First-principles data

We ran DFT (r2SCAN) on the rhombohedral Ta2V3Mn (01-12) surface in R-3m (spin polarisation off) and found that its surface energy per unit area is 3.48 J/m^2.

We ran r²SCAN+rVV10 on In2AsSe in P-3m1 (no spin) and found that its formation energy from the elements is -0.47 eV atom⁻¹.